DFT results

CH3OH* → CH3O* + H* on Rh(111) with 2.5 Me-amd per nm², 1.57 nm² cell, Me-amd: N,N'-dimethylacetamidinate by RPBE//rev-vdW-DF2 (remark: it binds differently on the clean surface; the clean surface's cell may differ in width) -> transition-state destabilization relative to the clean surface, both energies referenced to the gas (positive = less stable) 0.24 eV
H2O2* → OOH* + H* on Ir(111) with 2.5 Me-amd per nm², 1.61 nm² cell, Me-amd: N,N'-dimethylacetamidinate by rev-vdW-DF2 (remark: this method missed its lab check on clean surfaces' barriers; it binds differently on the clean surface; the clean surface's cell may differ in width) -> transition-state destabilization relative to the clean surface, both energies referenced to the gas (positive = less stable) -0.35 eV
the reaction HCOOH* → COOH* + H* on Ru(10-15) precovered with 5.9 C2H5 per nm², 1.35 nm² cell by RPBE//rev-vdW-DF2 (remark: the layer has a lower arrangement that the search missed; the search may have missed a lower arrangement of the layer; the clean surface's value is doubtful) -> transition-state destabilization relative to the clean surface, both energies referenced to the gas (positive = less stable) 2.20 eV
dissociation step H2(a) → 2 H(a) over Mo(321) with an acac surface density of 2.4 nm⁻², 1.67 nm² cell, acac: acetylacetonate by RPBE//rev-vdW-DF2 (remark: the clean surface's cell may differ in width) -> transition-state destabilization relative to the clean surface, both energies referenced to the gas (positive = less stable) 0.19 eV